DFT results

According to r2SCAN+rVV10, RhSbTeO6 (Cc, #9) has a net magnetic moment μ of 0.00 Bohr magnetons per atom. According to r2SCAN+U+rVV10, Y2BiNiO6 (P21) has a net magnetic moment μ of 0.00 Bohr magnetons per atom.